According to r2SCAN, AcW2Si2C (space group P4/mmm) has a mass density of 10.78 g/cm^3, an energy relative to competing phases of 27 meV per atom, a cohesive energy E_c of 6.41 eV/atom and an electronic density of states at the Fermi level N(E_F) of 0.36 per eV per atom.

At the r2SCAN level, orthorhombic Ti-W compound TiW3 (space group Cmcm) shows a cell volume per atom of 15.8 Å^3/atom.

According to r2SCAN, orthorhombic sodium cadmium oxide (NaCd3O4) (space group Cmmm) has a mass density of 6.92 g/cm^3, an energy relative to competing phases of 47 meV per atom, a cohesive energy E_c of 3.15 eV/atom and an electronic density of states at the Fermi level N(E_F) of 0.51 per eV per atom.

According to r2SCAN, trigonal KTi17Ta3C14O10 (space group P-3m1) has a net magnetization of 0.00 Bohr magnetons per atom.

At the r2SCAN level, Ti5CoSb2 (space group I4/mcm) shows a ΔH_f of -0.47 eV/atom.

According to r2SCAN, dilute-limit Cu incorporation in hexagonal HfN (hafnium nitride) (space group P6_3/mmc) has a dilute heat of solution of Cu of 1.79 eV, an enthalpy of solution of Cu at saturation of 1.79 eV, a relaxation volume of the Cu solute of -0.7 Å³ and a solution enthalpy difference (at saturation minus from the element) of 0.00 eV.

According to r2SCAN, triclinic Ca13Pb2Ti15Tc2O48 (space group P1) has a ΔH_f of -3.17 eV/atom.

According to r2SCAN, Li11Ti24N36 (space group Pmmm) has a cell volume per atom of 9.4 Å^3/atom.

According to HSE06, tetragonal LiCu2SbS4 (space group I-42m) has a net magnetization of 0.00 Bohr magnetons per atom.

According to r²SCAN+rVV10, orthorhombic barium platinum hydride (Ba2PtH4) (space group Pnma) has a mass density of 6.71 g/cm^3, an energy relative to competing phases of 11 meV per atom and a cohesive energy E_c of 3.54 eV/atom.

At the r²SCAN+rVV10 level, trigonal SrTh2SiBi2 (space group P-3m1) shows an average energy of a set of vacancies of 2.93 eV.

At the r²SCAN+rVV10 level, the (110) surface of Cs2NaAs (space group Cmcm) shows a surface energy of 0.36 J/m^2.